## WNi (R-3m, No. 166)
r2SCAN meta-GGA results
remark: doubtful: it includes the strain energy of another functional's geometry
E<sub>form</sub>: 0.32 eV/atom

## YSc<sub>4</sub>In<sub>3</sub>N<sub>8</sub> (Pm, No. 6)
DFT (PBE) results
remark: doubtful: it includes the strain energy of another functional's geometry
E<sub>form</sub>: -0.99 eV/atom

## BaMg<sub>2</sub>PAs (P4mm, No. 99)
DFT (PBE) results
E<sub>form</sub>: -0.88 eV/atom

## Hf2Ti5N7 (C2/m), C2/m order with 52% unlike pairs
WC results
remark: doubtful: it includes the strain energy of another functional's geometry
E<sub>form</sub>: -1.91 eV/atom

## NiAs-type TiAs (P63/mmc), started as NiAs type
DFT-LDA results
remark: doubtful: it includes the strain energy of another functional's geometry
E<sub>form</sub>: -0.97 eV/atom

## YSc<sub>2</sub>N<sub>3</sub> (I4/mmm, No. 139)
PW91 results
E<sub>form</sub>: -2.12 eV/atom

## Pr<sub>2</sub>AuO<sub>4</sub> (I4/mmm, No. 139)
DFT (PBEsol) results
E<sub>form</sub>: -2.47 eV/atom

## Mo2SeTe3 (P21/m)
r2SCAN+D3(BJ) results
E<sub>form</sub>: -0.39 eV/atom